Calculated properties

crystal  symmetry  system  functional  remark  result
cubic copper (Cu)  Fm-3m, #225  suspended (110)-oriented film, 3.03 nm in thickness,, 24 ML thick  PBEsol on rescaled r2SCAN geometries  -  density of states at the Fermi level 0.294 states/(eV atom)
cubic rhodium (Rh)  Fm-3m, #225  suspended (110)-oriented film, 2.29 nm in thickness,, 17 ML thick  r²SCAN  magnetic here, unlike the bulk, perhaps spuriously; functionals differ widely on its moments  density of states at the Fermi level 1.29 states/(eV atom)
tetragonal copper dialuminide (CuAl2)  I4/mcm, #140  vacancies created by randomly removing Al atoms, 6.2 defects per 100 lattice sites, i.e. 9% of the Al sublattice  LDA on PBEsol geometries  -  density of states at the Fermi level 0.37 states/(eV atom)
cubic cobalt aluminide (CoAl)  Pm-3m, #221  suspended (110)-oriented film, 1.2 nm in thickness,, slab of 6 atomic layers, ordered N adlayer (8.9 atoms/nm²) on the top surface  PBEsol  the adsorbed layer is unstable against desorbing as molecules  electronic density of states D(E_F) per atom of the conducting material 0.457 states/(eV atom)
cubic nickel disilicide (NiSi2)  Fm-3m, #225  suspended (111)-oriented film, 2.18 nm in thickness,, 21 atomic layers thick, Si surface and Ni subsurface layers on each side, 0.78 Å apart before relaxation  PBEsol on rescaled r2SCAN geometries  -  density of states at the Fermi level 0.321 states/(eV atom)
IrAl  Pm-3m  randomly placed Al vacancies, 6.1 per 100 lattice sites, or 12% of the Al sites  LDA on PBEsol geometries  -  density of states at the Fermi level 0.24 states/(eV atom)
Au  Fm-3m  free-standing 1.86 nm thick (100) film, 9 atomic layers  PBEsol + non-self-consistent spin-orbit coupling on rescaled r2SCAN geometries  -  density of states at the Fermi level 0.306 states/(eV atom)
ZrN  Fm-3m  free-standing 0.78 nm diameter [100] nanowire, 18 atoms per repeat, as Zr9N9  PBEsol on rescaled r2SCAN geometries  -  density of states at the Fermi level 0.386 states/(eV atom)
NbAs  I41md  free-standing 0.81 nm diameter [100] nanowire, 10 atoms per repeat, as Nb5As5  RPBE on rescaled r2SCAN geometries  -  density of states at the Fermi level 0.302 states/(eV atom)
cubic scandium trialuminide (Al3Sc)  Pm-3m, #221  isolated [100] nanowire with a diameter of 0.8 nm, made, 12 atoms per unit cell, composition Al9Sc3  PBEsol on rescaled r2SCAN geometries  -  density of states at the Fermi level 1.01 states/(eV atom)
cubic cobalt disilicide (CoSi2)  Fm-3m, #225  suspended (100)-oriented film, 1.24 nm in thickness,, 9-atomic-layer slab, Si termination on both surfaces, ordered F overlayer adsorbed on the upper one at a coverage of 7.1 atoms/nm²  r²SCAN  -  electronic density of states D(E_F) per atom of the conducting material 0.399 states/(eV atom)
orthorhombic titanium disilicide (TiSi2)  Fddd, #70  isolated [001] nanowire with a diameter of 0.56 nm, made, bulk lattice parameters ordered a < b < c, periodic unit Ti5Si10 with 15 atoms  PBEsol on rescaled r2SCAN geometries  partly reconstructed from the ideal cut  density of states at the Fermi level 0.517 states/(eV atom)
Pd2Si (amorphous)  -  melt-quench model  r2SCAN on PBEsol geometries  a learned potential made the glass  density of states at the Fermi level 0.29 states/(eV atom); energy above the P-62m crystal 0.141 eV/atom
orthorhombic nickel monosilicide (NiSi)  Pnma, #62  suspended (100)-oriented film, 0.51 nm in thickness,, 8 atomic layers thick, Si surface and Ni subsurface layers on each side, 0.87 Å apart before relaxation  RPBE on rescaled r2SCAN geometries  -  density of states at the Fermi level 0.649 states/(eV atom)
Mo  Im-3m  free-standing 1.37 nm thick (111) film, 15 atomic layers  PBEsol on rescaled r2SCAN geometries  -  density of states at the Fermi level 0.759 states/(eV atom)
hexagonal pentatitanium trisilicide (Ti5Si3)  P63/mcm, #193  Si randomly substituted for Ti, 6.2 defects per 100 lattice sites, i.e. 10% of the Ti sublattice  PBEsol  -  density of states at the Fermi level 0.69 states/(eV atom)